Computed values

At the r2SCAN level, N2 S3 Sm4 (C2/m) (remark: 4f levels left out) shows a density of 5.87 g/cm³.